r2SCAN+rVV10 predicts that C18H46Cl2N2O2Si2 [P-1] has a stiffness matrix element C24 of 3.3 GPa, a stiffness matrix element C25 of -0.6 GPa, a stiffness matrix element C26 of -1.7 GPa, a stiffness matrix element C34 of 6.5 GPa, a stiffness matrix element C35 of -0.8 GPa and a stiffness matrix element C36 of -1.6 GPa.

r2SCAN meta-GGA predicts that intermetallic Ta6W [C2/m] has a stiffness matrix element C44 of 72.5 GPa, a stiffness matrix element C55 of 73.1 GPa, a stiffness matrix element C66 of 75.5 GPa, a stiffness matrix element C15 of 9.9 GPa, a stiffness matrix element C25 of -3.6 GPa and a stiffness matrix element C35 of -3.3 GPa.

r2SCAN meta-GGA gives ZrRhCu [Cmcm] a stiffness matrix element C44 of 41.9 GPa, a stiffness matrix element C55 of 85.9 GPa and a stiffness matrix element C66 of 49.9 GPa.

r2SCAN meta-GGA gives the barium platinum hydride Ba2PtH6 [Cmce] a stiffness matrix element C44 of 29.1 GPa, a stiffness matrix element C55 of 24.3 GPa and a stiffness matrix element C66 of 24.2 GPa.

r2SCAN meta-GGA gives the silver copper scandium oxide AgCuSc2O4 [P-6m2] a stiffness matrix element C11 of 220 GPa, a stiffness matrix element C12 of 70.7 GPa, a stiffness matrix element C13 of 93.8 GPa, a stiffness matrix element C33 of 373 GPa and a stiffness matrix element C44 of 14.3 GPa.

r2SCAN meta-GGA gives the barium palladium silicide BaPdSi4 [C2/m] a stiffness matrix element C46 of 7.3 GPa.

r2SCAN meta-GGA predicts that TiTa2Al [P4/mmm] (remark: elastically unstable) has a stiffness matrix element C11 of 166 GPa, a stiffness matrix element C12 of 221 GPa, a stiffness matrix element C13 of 103 GPa, a stiffness matrix element C33 of 275 GPa, a stiffness matrix element C44 of 84.6 GPa and a stiffness matrix element C66 of 133 GPa.

r2SCAN meta-GGA gives intermetallic LaRh4Cu [P-6m2] a stiffness matrix element C11 of 257 GPa, a stiffness matrix element C12 of 135 GPa, a stiffness matrix element C13 of 114 GPa, a stiffness matrix element C33 of 322 GPa and a stiffness matrix element C44 of 67.2 GPa.

r2SCAN meta-GGA gives intermetallic ScTaFeCo [P4mm] a stiffness matrix element C11 of 258 GPa, a stiffness matrix element C12 of 76.8 GPa, a stiffness matrix element C13 of 89.8 GPa, a stiffness matrix element C33 of 242 GPa, a stiffness matrix element C44 of 69.6 GPa and a stiffness matrix element C66 of 66.5 GPa.

r2SCAN+U gives Sr3Ca5Mn3Fe5O24 [P1] a stiffness matrix element C11 of 281 GPa, a stiffness matrix element C12 of 104 GPa, a stiffness matrix element C13 of 128 GPa, a stiffness matrix element C22 of 266 GPa, a stiffness matrix element C23 of 132 GPa and a stiffness matrix element C33 of 256 GPa.

r2SCAN meta-GGA gives Ba2GaTaO6 [R-3m] a stiffness matrix element C11 of 242 GPa, a stiffness matrix element C12 of 91.5 GPa, a stiffness matrix element C13 of 75.8 GPa, a stiffness matrix element C33 of 296 GPa, a stiffness matrix element C44 of 52.8 GPa and a stiffness matrix element C14 of 2.1 GPa.

r2SCAN+U gives Sr2VO(AsO4)2 [Cc] a stiffness matrix element C11 of 190 GPa, a stiffness matrix element C12 of 56.8 GPa, a stiffness matrix element C13 of 72.1 GPa, a stiffness matrix element C22 of 195 GPa, a stiffness matrix element C23 of 60.2 GPa and a stiffness matrix element C33 of 113 GPa.

r2SCAN meta-GGA gives the calcium chromium nitride Ca3CrN3 [P63/m] a stiffness matrix element C11 of 127 GPa, a stiffness matrix element C12 of 36.4 GPa, a stiffness matrix element C13 of 51.7 GPa, a stiffness matrix element C33 of 160 GPa and a stiffness matrix element C44 of 46.2 GPa.

r2SCAN meta-GGA gives intermetallic Sc3Cu4Zn2 [C2/m] a stiffness matrix element C46 of -16.0 GPa.

r2SCAN+U+rVV10 predicts that V2O3(OH)2 [C2/m] has a stiffness matrix element C44 of 12.3 GPa, a stiffness matrix element C55 of 24.5 GPa, a stiffness matrix element C66 of 59.9 GPa, a stiffness matrix element C15 of -19.3 GPa, a stiffness matrix element C25 of -9.6 GPa and a stiffness matrix element C35 of -37.2 GPa.

r2SCAN meta-GGA predicts that the calcium tin oxide Ca6Sn2O [P-3m1] has a stiffness matrix element C11 of 91.6 GPa, a stiffness matrix element C12 of 20.0 GPa, a stiffness matrix element C13 of 13.8 GPa, a stiffness matrix element C33 of 93.3 GPa, a stiffness matrix element C44 of 20.6 GPa and a stiffness matrix element C14 of 0.3 GPa.